{"compound": "monoclinic Pb4SnSSe4", "space_group": "#12", "method": "optB88-vdW", "remark": "doubtful", "hole effective mass (harmonic mean over directions) [m_e]": 0.115}
{"compound": "monoclinic Ag2Ga2SeTe3", "space_group": "#5", "method": "mBJ", "hole effective mass (harmonic mean over directions) [m_e]": 0.319}
{"compound": "SrIn2N2", "space_group": "P63/mmc", "method": "r2SCAN", "hole effective mass (harmonic mean over directions) [m_e]": 0.203}
{"compound": "MgZn4S4Se", "space_group": "Imm2", "method": "BEEF-vdW", "hole effective mass (harmonic mean over directions) [m_e]": 0.483}